First-principles data

When the elementary step AlH(CH₃)₂Br* + ScBr₂* → Al(CH₃)₂Br* + ScHBr₂* on Al/Sc-terminated Al₃Sc(111) is calculated with rev-vdW-DF2 (remark: the saddle is only one stage's, and another may be higher; the barrier may be too low, as DFT didn't follow the whole path; DFT didn't follow the whole path), the aluminum-hydrogen distance in the activated complex (bond being broken) is 2.02 Å, the transition-state H–Sc distance for the bond being formed is 2.07 Å, the ν_imag of the transition state (magnitude, slab frozen) is 294 1/cm, the net atomic Bader charges summed over the adsorbate in the transition state is -0.78 e and the E_ZPE(TS) − E_ZPE(IS) is -0.06 eV.
We ran DFT (r2SCAN) on an O atom (bonded to 2 In and 2 Ga at 1.85 to 2.28 Å) in amorphous In-Ga-Zn oxide (In:Ga:Zn = 2:3:1) (defect-free, quenched sample 2) (remark: such values missed their lab check; a learned potential made the glass; the sign means little, as η is near 1) and found that its nuclear quadrupole coupling constant C_Q of ¹⁷O is 2.31 MHz and its η (EFG) is 0.99.
When gaseous Mo(allyl)(CO)⁻ (triplet, anion of: (allyl)(carbonyl)molybdenum) is calculated with B2GP-PLYP-D3(BJ)//ωB97X-D3(BJ) (remark: the singlet is spin-contaminated, so the true gap is probably about twice this; a ground state's spin is unsure; spin-contaminated), the electronic energy of the singlet state with respect to the triplet state is 0.01 eV.
When the aqueous conversion of [Co(C2H3N3)(H2O)5]²⁺ (octahedral, quartet, ligand bound by 1 ring N, protonated at ring N) to [Co(C2H3N3)(H2O)4]²⁺ (trigonal bipyramidal, quartet, ligand bound by 1 ring N, protonated at ring N) (balanced by liquid water; ligand, in any protonation state: 1,2,4-triazole) is calculated with PBE0-D3(BJ)/SMD//B3LYP-D4 with no outer waters (remark: not checked against measurements), the standard free energy change ΔG° at 25 °C is 22.4 kJ/mol.
We ran r²SCAN + T-matrix and Boltzmann transport on interstitial Mg (Mgᵢ) in cubic boron arsenide (defect charge +2, concentration 1e20 cm⁻³, carrier-phonon scattering not included) (remark: this method missed its lab check on dopants that give free carriers) and found that its phonon thermal conductivity at 200 K is 247 W/m-K, its phonon thermal conductivity at 400 K is 138 W/m-K and its phonon thermal conductivity at 600 K is 106 W/m-K.
We ran r²SCAN ΔSCF on r²SCAN+rVV10 geometries on a surface F atom (bonded to Hf; 0.5 Å below the adsorbate-free surface's top heavy atom) beside intact adsorbed EtOH on fluorinated monoclinic HfO2(-111), with 18.3 F per nm² (coverage 0.76 per nm²) (remark: its lab check passed, but had no case like this; the surface is metastable, as it has a lower form; a bond of the surface opens) and found that its E_B(F 1s) (adsorbate-free surface E_vac = 0, calibrated to one experimental line) is 691.15 eV.
When the band of the O-H stretch of weakly hydrogen-bonded OH bonded to Si (one mode per cell) at the reacting site after the step O-H* + GaMe3 → O-GaMe2* + CH4 on α-cristobalite SiO₂(101) with a single-silanol density of 4.9 nm⁻² (slab model with a cell area of 1.6 nm²) is calculated with DFT (PBEsol) (remark: not checked against measurements; the product may have lower forms), the infrared band strength per cell for out-of-plane polarisation is 3.0 km/mol.
We ran HSE06 on r²SCAN+rVV10 geometries on AlN with dual cation substitution by Zn (8.33%) and V (4.17%) in the layered-hexagonal (h-BN-type) phase, layers held planar (zero external stress, random alloy modelled by one Al₄₂Zn₄V₂N₄₈ SQS) (remark: not checked against measurements) and found that its VBM relative to wurtzite, aligned at the anions is 0.86 eV and its LUMO level relative to the wurtzite phase's LUMO, aligned at the anions is -0.38 eV.
When the (0001) ESF in germanium (Ge) [#194] is calculated with HSE06 on r²SCAN geometries (remark: not checked against measurements), the planar fault energy is -112 mJ/m².
We ran DFT (r2SCAN) on interstitial Ca in CaSi2 [R-3m] (remark: not checked against measurements) and found that its effective E_f of the defect in stoichiometric material at 300 °C is 3.96 eV.
When a Si atom (bonded to 1 H at 1.44 Å and 3 O at 1.60 to 1.65 Å; bonded to the added H; 3.1 Å into the amorphous SiO2 from the interface) at interstitial H (charge -1; 2.3 Å into the amorphous SiO2 from the interface) in a stack of monoclinic HfO2(001) on amorphous SiO2 is calculated with hybrid DFT (HSE06) (remark: one small model of the interface; includes a wider rearrangement of the stack; atoms move off their sites), the ground-state intrinsic atomic orbital charge q_IAO of Si is 1.55 e.
We ran PBEsol ΔSCF on r²SCAN+rVV10 geometries on a C atom (in C14H17Ru; bonded to 3 H and C) of the adsorbed product of the step Ru(EtCp)2 → C14H17Ru* + H* (Ru(EtCp)2 dissociates at a C-H bond of an ethyl's CH3) on pristine iridium (111) substrate (adsorption density 0.98 nm⁻²) (remark: not checked against measurements; the product may have lower forms) and found that its core-level C 1s binding-energy shift (relative to C bonded to 3 H and C in gaseous Ru(EtCp)2, after adding the adsorbate-free surface's work function) is -0.21 eV.
When the gas-phase reaction CH3C(O)OH + SiH(OSiH3)3 → H2 + Si(OSiH3)3(OC(O)(CH3)) (second reactant: a molecular model of a hydride; surface modeled: silica) is calculated with PW6B95-D3(BJ)//ωB97X-D3(BJ) (remark: not checked against measurements), the ΔH_rxn at 298 K is -107.9 kJ/mol.
We ran LAK on r²SCAN geometries on a Zn atom (bonded to 4 O; 2.88 Å from the defect) at an O vacancy holding two H (charge 0; as two H on metals; the missing O was bonded to 4 Zn; nearest metals Zn at 1.7 Å, Zn at 1.8 Å, Zn at 2.8 Å, Zn at 2.9 Å and Zn at 3.7 Å) in amorphous Ga-Zn mixed oxide with a molar Ga-to-Zn ratio of 1:5 (remark: such values missed their lab check; a learned potential made the glass) and found that its zinc-67 quadrupolar coupling C_Q is 38.6 MHz.
We ran optB88-vdW//rev-vdW-DF2 on the decomposition of surface-bound HCOOH to surface-bound HCOO and H on Mo(110) with 5.3 coadsorbed Br atoms per nm² (periodic surface cell of 1.12 square nanometres) (remark: the same calculation in rev-vdW-DF2 missed its lab check on clean surfaces' barriers; the layer rearranges into a higher form than its reference, and a lower one may exist) and found that its activation energy from the adsorbed reactant is 0.46 eV, its E_a,rev (from separately adsorbed products) is 1.58 eV and its transition-state destabilisation relative to the clean surface, both energies referenced to the gas (positive = less stable) is 0.46 eV.
We ran HSE06+rVV10 on r²SCAN+rVV10 geometries on an isolated Ti atom on suspended single-layer h-BN containing a hexavacancy whose 6 edge atoms are each passivated by one H (adsorbed state, 72-atom supercell of the sheet) and found that its E_HOMO vs. vacuum level on the side with the atom is -3.59 eV and its lowest unoccupied molecular orbital (LUMO) energy with respect to the vacuum on the atom's side of the sheet is -2.00 eV.
When the hop of a single Pd impurity into an adjacent Al vacancy in aluminum (Al) [#225] (d = 2.83 Å, Δ(x, y, z) = (0, 0.5, 0.5) in fractional coordinates) is calculated with DFT (r2SCAN) (remark: not checked against measurements), the activation barrier for the jump is 0.94 eV.
When the etch step *In + *PH2 + HF(g) → *In-F + PH3(g) (HF turning PH2 into PH3; once the site has reacted with 1 HF) on InP(100)-(2×2), ending in P dimers with one H each (1.39 nm² cell) is calculated with RPBE//r²SCAN+rVV10 (remark: not checked against measurements; a better way to the gas may need less; the product is barely a minimum), the desorption energy of the gaseous reaction product is 1.21 eV.
We ran PBE0-D3(BJ)//ωB97X-D3(BJ) on the gas-phase ion-pair formation e⁻ + TiF4(C2H4) → TiF3(C2H4)⁺ + F⁻ + e⁻ (remark: not checked against measurements) and found that its thermochemical reaction threshold ΔE(0 K) is 9.72 eV.
We ran r²SCAN-D4/SMD//B3LYP-D4 on the aqueous Si(OH)₃-NHSi(CH₃)₃ + F⁻ reaction (Si–N cleavage, SiCN cluster model) (associative pathway, 3 additional explicit waters, etchant concentration 1 mol/L) (remark: this method missed its lab check; ωB97M-V's Si-N barriers are far below those from measured etch rates) and found that its overall free-energy barrier ΔG‡ (25 °C, largest climb from the reactants or any earlier minimum) is 53.1 kJ/mol and its log₁₀(k_TST/s⁻¹) per bond (25 °C, [etchant] = 1 M) is 3.5.
When an O atom (neighbours In at 2.01 Å (which has 5 O), In at 2.06 Å (5 O), In at 2.12 Å (6 O); 2.94 Å from the defect) at an O vacancy (charge +2; the missing O was bonded to 4 In; nearest metals In at 2.5 Å, In at 2.6 Å, In at 2.6 Å, In at 2.8 Å and In at 3.3 Å) in a-In₂O₃ is calculated with r²SCAN with a full core hole (remark: such values missed their lab check; a learned potential made the glass), the O K-edge NEXAFS onset shift referenced to the same atom without the defect is -0.07 eV and the O K-edge absorption centroid shift relative to the same atom without the defect is 0.32 eV.
We ran hybrid DFT (HSE06) on vacant O site in low-density amorphous InGaZnO₄ (mass density 4.75 g/cm³) (N = 168 atoms, sample 8) (remark: a learned potential made the glass; not checked against measurements; the RPA puts such levels lower in energy; corrected for the glass's own relaxation) and found that its energy separation E_C − E_T for the +2/0 transition between the lowest-energy sites of the two charge states is 0.14 eV.
We ran DFT (r2SCAN) on a Ga atom (bonded to 4 O; 3.00 Å from the defect) at an O vacancy (charge +2; the missing O was bonded to 1 In and 2 Ga; nearest metals In at 2.2 Å, Ga at 3.0 Å, Ga at 3.0 Å, Zn at 3.1 Å and Ga at 3.4 Å) in a-In–Ga–Zn–O with cation ratio In:Ga:Zn = 1:1:2 (remark: such values missed their lab check; a learned potential made the glass) and found that its ⁷¹Ga QCC (C_Q) is 25.2 MHz and its η (EFG) is 0.50.
We ran ωB97M-V//ωB97X-D3(BJ) on gaseous FeH(CO)⁻ (anion of: carbonylhydridoiron) (remark: spin-contaminated) and found that its ground state multiplicity M is 3.
We ran HSE06 + Boltzmann transport with a constant mean free path on lanthanum rhodium silicide (La₂RhSi₃) [#191] (relaxed using the r2SCAN functional) (remark: the same calculation in r2SCAN missed its lab check) and found that its apparent carrier concentration from the magnitude of the mean Hall coefficient at 295 K is 0.765 ×10²² cm⁻³ and its Hall mobility at 295 K divided by the mean free path in nm is 2.52 cm²/(V s).
When a free-standing (100) film of 6 cation layers cut from monoclinic (P21/c) Hf0.5Zr0.5O2 (Hf and Zr in alternate planes, with 2 NH3 taken up on each face per 27 Å² cell) is calculated with r²SCAN+rVV10 (remark: not checked against measurements), the ⟨d_bond⟩ in cation layer 1 from the surface (both faces averaged) is 2.150 Å, the ⟨d_bond⟩ in cation layer 2 from the surface (both faces averaged) is 2.132 Å and the ⟨d_bond⟩ in cation layer 3 from the surface (both faces averaged) is 2.134 Å.
When the band of the bend of GeH bonded to Ge and two Si (2 modes per cell) at the reacting site after the step Si2H6(g) → Si2H5* + H* (at two bonded surface atoms (bare Ge and bare Ge)) on otherwise hydrogen-terminated Si(110) surface (slab model with a cell area of 1.3 nm²) is calculated with DFT (PBEsol) (remark: not checked against measurements; the product may have lower forms), the infrared band strength per cell for out-of-plane polarisation is 0.8 km/mol.
When one Pt atom on unsupported monolayer 1H-MoS₂ with a 21.8° tilt boundary of pentagon-heptagon pairs, S-S bonded (adsorbed state, 120-atom supercell of the sheet) is calculated with HSE06+rVV10 on r²SCAN+rVV10 geometries (remark: the cell has a second, opposite boundary), the E_HOMO vs. vacuum level on the side with the atom is -5.74 eV and the lowest unoccupied molecular orbital (LUMO) energy with respect to the vacuum on the atom's side of the sheet is -5.27 eV.
We ran ωB97X-D3(BJ) on the transition state of the gas-phase oxidative addition Ru(chd)(CO)2 + CH4 → RuH(CH3)(chd)(CO)2 (singlet path; chd: 1,3-cyclohexadiene) and found that its imaginary frequency magnitude is 740 1/cm and its Hirshfeld partial charge summed over the first reactant's atoms is 0.11 e.
We ran LDA on PBEsol geometries on antisite mixing between the sublattices of titanium disilicide (TiSi₂) [#70] (chemical long-range order 0.89 on a scale from 0 for random to 1 for ordered) and found that its N(E_F) is 0.45 states/(eV atom) and its E − E_perfect per atom is 0.111 eV/atom.
When interstitial Ti in beta-Si3N4 [P63/m] (charge 0, spin 1, about Ci symmetry, nucleus: N with 3 Si at 1.73 Å, 3.31 Å from the atom with the most spin, mean of 2 alike) is calculated with PBEsol on HSE06 geometries (remark: this charge is never the stable one), the isotropic part of the nitrogen-14 hyperfine tensor is 3.56 MHz, the ¹⁴N anisotropic hyperfine constant b (A∥ = a + 2b) is 0.37 MHz, the ¹⁴N NQCC is -2.13 MHz and the net spin within the atom's Voronoi cell is 0.030 electrons.
When H₃PO₄-induced splitting of Si(NH₂)₃-NHSi(CH₃)₃ (SiCN model cluster) at its Si–N bond under aqueous conditions (3 additional explicit waters, etchant concentration 1 mol/L, associative mechanism, alternative to the lowest-energy path located) is calculated with ωB97M-V/SMD//B3LYP-D4 (remark: this method missed its lab check; ωB97M-V's Si-N barriers are far below those from measured etch rates), the overall free-energy barrier ΔG‡ (25 °C, largest climb from the reactants or any earlier minimum) is 49.3 kJ/mol.